Calculations on Zn in the symmetric tilt Σ3(112)/[1-10] GB of fcc Rh (one impurity atom per 0.71 nm²) with RPBE (remark: the same calculation in r2SCAN missed its lab check) yield a segregation energy at the most stable site, relative to a substitutional site in bulk Rh (negative = favorable segregation) of -0.10 eV.
Calculations on Zr at the Rh(111)/TaN(0001) coincidence interface with Ta-terminated WC-type TaN (area per solute 1.00 nm², supercell with 16:13 surface cells, rotation angle 13.9°, in-plane strains in TaN of 1.5% and 1.5%) with RPBE (remark: not checked against measurements; an idealized interface, with no sites tried inside the TaN) yield a segregation energy at the most stable site, relative to a substitutional site in bulk Rh (negative = favorable segregation) of 0.03 eV.